Task: estimate the r2SCAN+U+rVV10 result for CsFeBr4 (space group Pnma, orthorhombic).
Answer: electron mass (along b) 2.1 m_e

Task: estimate the r2SCAN+rVV10 result for Cs4HTeI (space group I4mm).
Answer: electron mass (in the ab plane) 0.36 m_e and electron mass (along c) 0.70 m_e

Q: What does r2SCAN give for RbLiBi2Mo4O16 (space group C2/c, monoclinic)?
A: The electron mass (along a) is 0.96 m_e and the electron mass (along b) is 7.7 m_e.

Q: What does r2SCAN give for wurtzite gallium phosphide?
A: The electron mass (in the ab plane) is 0.27 m_e and the electron mass (along c) is 0.38 m_e.
Experiment gives GaP (F-43m) an electron mass of 0.25 m_e (n-type, cyclotron mass, B along [100], pulsed-field cyclotron resonance).

Q: What does r2SCAN+rVV10 give for CdSe (space group R3m)?
A: The electron mass (in the ab plane) is 0.11 m_e and the electron mass (along c) is 0.10 m_e.
Experimentally, CdSe (P63mc) has an electron mass of 0.13 m_e (in the basal plane, perpendicular mass, used for density of states). Experimentally, CdSe (wurtzite, P63mc) has an electron mass of 0.13 m_e (along c).

Task: estimate the r2SCAN+rVV10 result for C12H6N4O2Zn (space group Pc).
Answer: electron mass (at 3° from c) 2.8 m_e, electron mass (along b) 7.6 m_e and electron mass (at 3° from the normal to the bc plane) 23 m_e

Q: What does r2SCAN+rVV10 give for FrGdPo2 (space group R-3m)?
A: The electron mass (in the ab plane) is 0.53 m_e and the electron mass (along c) is 0.76 m_e.

Q: What does r2SCAN+U+rVV10 give for CsUVCl6 (space group P312)?
A: The electron mass (in the ab plane) is 8.5 m_e.

Task: estimate the r2SCAN result for BaCu2(PO4)2 (space group P-1, triclinic).
Answer: electron mass (at 9° from [111]) 47 m_e

Q: What does r2SCAN+rVV10 give for K2NaScBi2 (space group Ibam)?
A: The electron mass (along c) is 1.0 m_e, the electron mass (along b) is 3.0 m_e and the electron mass (along a) is 3.9 m_e.

Q: What does r2SCAN give for Cs3TeF8 (space group I-42m, tetragonal)?
A: The electron mass (in the ab plane) is 18 m_e and the electron mass (along c) is 14 m_e.

Task: estimate the r2SCAN+rVV10 result for La2NICl2 (space group C2/m, monoclinic).
Answer: electron mass (along b) 1.7 m_e, electron mass (at 2° from c) 6.6 m_e and electron mass (at 2° from the normal to the bc plane) 23 m_e